Calculated properties

When BiMn2O6As (space group Pnma, No. 62) is calculated with r²SCAN+U and HSE06 (remark: has imaginary modes), the electronic permittivity is 3.76, the refractive index is 1.94, the birefringence is 0.121, the reflectance below the gap is 0.102, the electronic polarisability is 16.0 Å³ per formula unit and the highest polar longitudinal frequency is 901 cm-1.
When PtZnTeO6 (space group P-31c, No. 163) is calculated with HSE06 hybrid DFT, the electronic permittivity is 4.75, the refractive index is 2.18, the birefringence is 0.373, the reflectance below the gap is 0.138 and the electronic polarisability is 13.5 Å³ per formula unit.